DFT results

Crystal & Case & Method & Remark & Result \\
\hline
bare Cu2O(111) & O atom (in C2F3O2; bonded to C, and to Cu of the surface) of reacted CF3COOH (split into C2F3O2 (on Cu) and H (on O)), coverage 0.81 per nm² & PBEsol ΔSCF on r2SCAN+rVV10 geometries & its lab check passed, but had no case like this; another termination may be more stable; the surface is metastable, as it has a lower form; includes a rearrangement of the slab; other products may be lower & O 1s binding energy (referenced to the vacuum level of the adsorbate-free surface, calibrated to one measured line) 537.36 eV; O 1s CLS relative to the substrate component 1.35 eV \\
half-monolayer (2×1) phase of O in triply coordinated sites on W(110) & O atom (bonded to 3 W of the surface) of reacted HCOOH (split into CH2O (on W) and O (on W)), coverage 0.88 per nm² & PBEsol ΔSCF on r2SCAN+rVV10 geometries & its lab check passed, but had no case like this; other products may be lower & O 1s core-level binding energy relative to EF (calibrated against one experimental peak) 530.59 eV \\
(2×2)-O_fcc/Pt(111) at θ_O = 0.25 & surface O atom (bonded to H and Pt; 0.9 Å above the adsorbate-free surface's top heavy atom) beside the adsorbed product of the step Pt(MeCp)Me3 → C9H15Pt* + H* (Pt(MeCp)Me3 dissociates at a C-H bond of the ring's methyl), coverage 0.94 per nm² & r2SCAN ΔSCF on r2SCAN+rVV10 geometries & its lab check passed, but had no case like this; the program warned about the relaxation's electronic state; the product may have lower forms & O 1s core-level binding energy relative to EF (calibrated against one experimental peak) 529.58 eV \\
bare β-Ga2O3(010) & surface O atom (bonded to 2 Ga, and to Zn of the adsorbate; 0.4 Å above the adsorbate-free surface's top heavy atom) beside reacted ZnEt2 (split into C2H5Zn (on Ga and O) and C2H5 (on Ga)), coverage 0.73 per nm² & PBEsol ΔSCF on r2SCAN+rVV10 geometries & its lab check passed, but had no case like this; the surface is metastable, as it has a lower form; other products may be lower & O 1s binding energy (referenced to the vacuum level of the adsorbate-free surface, calibrated to one measured line) 537.36 eV; O 1s CLS relative to the substrate component 0.94 eV \\
low-cristobalite SiO2 (101) facet terminated by single silanols at 4.9/nm² & O atom (in C5H5MgO3; bonded to C and O; accepting an H bond from O; one of 2 alike) of the adsorbed product of the step O-Mg(C5H5)* + O3 → O-Mg(C5H5O3)* (earlier: MgCp2 binds at O-H and loses Cp as CpH), coverage 0.61 per nm² & PBEsol ΔSCF on r2SCAN+rVV10 geometries & its lab check passed, but had no case like this; the product may have lower forms; less sure, as electrons probably drifted into a level that the hole pulls down & O 1s binding energy (referenced to the vacuum level of the adsorbate-free surface, calibrated to one measured line) 538.31 eV; O 1s CLS relative to the substrate component 0.37 eV \\
Mo(110)/a-Al2O3/Mo(110) stack with 6.2 extra O atoms per nm² & O atom (bonded to 3 Al at 1.76 to 1.83 Å; 2.5 Å from the defect's centre; 3.3 Å into the amorphous Al2O3 from the electrode's outer plane) at an O vacancy (3.7 Å into the amorphous Al2O3 from the electrode's outer plane) in a stack & PBEsol ΔSCF on r2SCAN geometries & atoms' shifts narrowly missed their lab check; one small model of the interface; the stack has a lower, rebuilt form; the oxide's binding energies are probably too high & O 1s BE (vs. EF, calibrated to one measured line) 532.11 eV \\
(NH2 + H)/GaN(10-10) (one Ga-NH2 bond per top Ga, one N-H bond per top N) & O atom (in O2; bonded to O) of reacted O3 (split into H2NO (with NH2 from the slab, with no bond to the surface) and O2 (on Ga)), coverage 1.01 per nm² & PBEsol ΔSCF on r2SCAN+rVV10 geometries & its lab check passed, but had no case like this; other products may be lower; less sure, as electrons probably drifted into a level that the hole pulls down & O 1s binding energy (referenced to the vacuum level of the adsorbate-free surface, calibrated to one measured line) 536.41 eV \\
hydroxyl-covered MgO(111) bearing 13.1 bridge-bonded OH per nm² & surface O atom (bonded to H and 3 Mg, and to Mg of the adsorbate; 0.1 Å above the adsorbate-free surface's top heavy atom; one of 2 alike) beside the adsorbed product of the step O-Mg(C5H5)* + O3 → O-Mg(C5H5O3)* (earlier: MgCp2 binds at O-H and loses Cp as CpH), coverage 1.09 per nm² & r2SCAN ΔSCF on r2SCAN+rVV10 geometries & its lab check passed, but had no case like this; the product may have lower forms & O 1s binding energy (referenced to the vacuum level of the adsorbate-free surface, calibrated to one measured line) 534.45 eV; O 1s CLS relative to the substrate component 2.22 eV; O 1s CLS in the initial-state approximation, relative to the substrate peak 1.67 eV; final-state component of the O 1s CLS (referenced to the substrate line) 0.55 eV \\
hydroxylated w-ZnO(0001) with a bridging OH coverage of 5.6 nm⁻² & O atom (in C9H21O3Ti; bonded to C and Ti; one of 2 alike) of the adsorbed product of the step O-H* + Ti(OiPr)4 → O-Ti(OiPr)3* + iPrOH, coverage 0.92 per nm² & PBEsol ΔSCF on r2SCAN+rVV10 geometries & its lab check passed, but had no case like this; the slab has an unscreened polarization field; the slab's own field lowers the top's lines by roughly 0.2 eV against the substrate's; the product may have lower forms & O 1s binding energy (referenced to the vacuum level of the adsorbate-free surface, calibrated to one measured line) 533.45 eV; O 1s CLS relative to the substrate component -0.08 eV \\
α-Al2O3 (0001) (hydroxylated, bridging OH: 15.3 nm⁻²) & surface O atom (bonded to 2 Al, and to Al of the adsorbate; level with the adsorbate-free surface's top heavy atom) beside the adsorbed product of the step O-H* + AlBr3 → O-AlBr2* + HBr, coverage 0.73 per nm² & HSE06 ΔSCF on r2SCAN+rVV10 geometries & its lab check passed, but had no case like this; the product may have lower forms & O 1s binding energy (referenced to the vacuum level of the adsorbate-free surface, calibrated to one measured line) 534.02 eV; O 1s CLS relative to the substrate component -0.13 eV \\
InGaZnO4 (amorphous, 6.9 surface OH per nm²) & surface O atom (bonded to H and In, and to Hf of the adsorbate; 0.2 Å above the adsorbate-free surface's top heavy atom) beside the adsorbed product of the step O-HfCl3* + H2O → O-HfCl2(OH)* + HCl (earlier: HfCl4 binds at O-H and loses Cl as HCl), coverage 0.86 per nm² & PBEsol ΔSCF on r2SCAN+rVV10 geometries & its lab check passed, but had no case like this; one small patch, and a learned potential made the glass; the surface is metastable, as it has a lower form; the product may have lower forms & O 1s binding energy (referenced to the vacuum level of the adsorbate-free surface, calibrated to one measured line) 536.44 eV; O 1s CLS relative to the substrate component 1.80 eV \\
fluorinated m-HfO2(-111) at a coverage of 18.3 F atoms nm⁻² & surface O atom (bonded to 2 Hf; 3.5 Å below the adsorbate-free surface's top heavy atom) beside intact adsorbed Si(OEt)4, coverage 0.76 per nm² & r2SCAN ΔSCF on r2SCAN+rVV10 geometries & its lab check passed, but had no case like this; the surface is metastable, as it has a lower form; a bond of the surface opens & O 1s binding energy (referenced to the vacuum level of the adsorbate-free surface, calibrated to one measured line) 536.86 eV; O 1s CLS relative to the substrate component -0.98 eV; O 1s CLS in the initial-state approximation, relative to the substrate peak -0.83 eV; final-state component of the O 1s CLS (referenced to the substrate line) -0.15 eV \\